Calculated properties

compound	system	functional	remark	activation energy along the proposed path, from separately adsorbed reactants [eV]
step in which adsorbed Ti(CH3)Cl3 and adsorbed SiH3 react to give adsorbed Ti(CH3)Cl2 and adsorbed SiH3Cl on Si/Ti-terminated Ti5Si3(0001)	-	r2SCAN+rVV10//rev-vdW-DF2	the same calculation in rev-vdW-DF2 missed its lab check; run without spin, with rev-vdW-DF2's change with spin added; the program warned about an electronic state; a lower minimum lies just before the saddle; no saddle was found on the path	1.18
surface reaction Hf(NH)F3(ads) + H(ads) → Hf(NH)F2(ads) + HF(ads) on Hf/N-terminated HfN(100)	-	rev-vdW-DF2	this method missed its lab check; freeing the products takes more than this barrier; a much lower path may exist; no saddle, and the path may rise further; a reactant or product has no intact minimum	3.06
reaction HCl* + O* → OH* + Cl* on Mo/N-terminated β-Mo2N(001)	-	RPBE//rev-vdW-DF2	no saddle, as the path falls straight to the products; the top lies below the separated reactants or products	-0.19
AlH3Cl* + Cu* ⟶ AlH2Cl* + CuH* on the mixed Al-Cu termination of the η2 phase of CuAl, (001) with axes b < c < a	-	r2SCAN+rVV10//rev-vdW-DF2	the same calculation in rev-vdW-DF2 missed its lab check; no saddle was found on the path	0.30
the reaction HI* + F* → HF* + I* on Ru(0001) precovered with 11.8 F per nm²	1.02 nm² cell	rev-vdW-DF2	this method missed its lab check on clean surfaces' barriers; the barrier may be far too high, as the top wasn't joined to the reactant; a lower path, on which other bonds change too, may exist; no saddle, as the path falls straight to the products	0.39
reaction Ti(N(CH3)2)2Cl2* + SiI3* → Ti(N(CH3)2)2Cl* + SiClI3* on Si/Ti-terminated C54-TiSi2(131) (axes a < b < c)	-	r2SCAN+rVV10//rev-vdW-DF2	the same calculation in rev-vdW-DF2 missed its lab check; close to its periodic image, so may depend on the cell's size; the barrier may be far too high, as the top wasn't joined to the reactant; no saddle, as the path falls straight to the products; a reactant or product has no intact minimum	1.60